With r²SCAN, we obtain for F on O's site in amorphous InGaZnO4 (cooled at 270 K/ps) (at an O site originally bonded to Zn at 1.87 Å, Zn at 1.98 Å, In at 2.08 Å, In at 2.22 Å, Fermi level at the conduction band minimum, against ½F2 and ½O2) (remark: a learned potential made the glass; not checked against measurements; one site in one model; in a larger cell the conduction band may take its electrons; includes a lasting rearrangement of the glass) an energy of formation for charge state -1 of 0.99 eV.
With PBEsol ΔSCF on r²SCAN+rVV10 geometries, we obtain for a Cl atom (in Cl2HSi; bonded to Si; one of 2 alike) of the adsorbed product of the step Si-H* + SiHCl3 → Si-SiHCl2* + HCl on (2×1)-reconstructed Si(100) surface with each dimer atom capped by one H (areal coverage of 0.85 per square nanometer) (remark: its lab check passed, but had no case like this; the product may have lower forms) a Cl 2p3/2 binding energy (referenced to the vacuum level of the adsorbate-free surface, calibrated to one measured line) of 204.40 eV.
With optB88-vdW//rev-vdW-DF2, we obtain for the reaction Al(CH3)* → Al* + CH3* on Al-terminated θ-CuAl2(001) (remark: this method puts whole depositions too far uphill) a reaction energy relative to isolated adsorbed species, without coadsorbate interactions of -0.23 eV.
With rev-vdW-DF2//r²SCAN+rVV10, we obtain for the reaction HCl(g) → Cl(surface) + 1/2 H2(g) on initially clean GaAs(110) after adsorption of 11.8 Cl atoms per nm² (1.35 nm² slab cell) (remark: r2SCAN+rVV10 missed its lab check on metals; a rebuilt layer, which a real surface needn't reach) an avg. reaction energy, zero to current coverage of -0.65 eV.
Calculations on gaseous IrCl(PF3) (name: chloro(trifluorophosphine)iridium) with r²SCAN-D4//ωB97X-D3(BJ) (remark: not checked against measurements; not a one-electron transition, so may not be a spectrum's first strong band) yield a VIE of 9.57 eV.
Calculations on a Cl atom (bonded to In; one of 2 alike) of intact adsorbed InCl3 on a-SiO₂ with OH coverage of 4.1 nm⁻² (areal coverage of 0.69 per square nanometer) with PBEsol ΔSCF on r²SCAN+rVV10 geometries (remark: its lab check passed, but had no case like this; one small patch, and a learned potential made the glass; the surface is metastable, as it has a lower form) yield a Cl 2p3/2 binding energy (referenced to the vacuum level of the adsorbate-free surface, calibrated to one measured line) of 204.66 eV.
Calculations on gaseous CoCl2(py) (name: dichloro(pyridine)cobalt) with r²SCAN-D4//ωB97X-D3(BJ) (remark: not checked against measurements) yield a VIE of 8.43 eV, a first adiabatic ionization energy of 8.07 eV, a vertical electron affinity (VEA) of 1.72 eV, an EA (adiabatic) of 1.71 eV and an E(neutral) − E(anion) at the anion's equilibrium geometry of 1.91 eV.
Calculations on a regular Zn-O bond near the interface of amorphous Al2O3 on amorphous InGaZn4O7 (0.1 Å into the amorphous InGaZn4O7 from interface 2, total charge 0, reaction: Zn-O + H2O → Zn-OH + H-O) with HISS + transition-state theory with a kT/h prefactor (remark: one path at one site in one model; the bonds that change differ from those named; an end point may not be fully relaxed; more than one step, with one saddle converged; not checked against measurements) yield a log10 of the zero-point-energy-corrected forward reaction frequency in Hz (s⁻¹) at 125 °C of 0.1 and a log10 of the zero-point-energy-corrected forward reaction frequency in Hz (s⁻¹) at 400 °C of 5.5.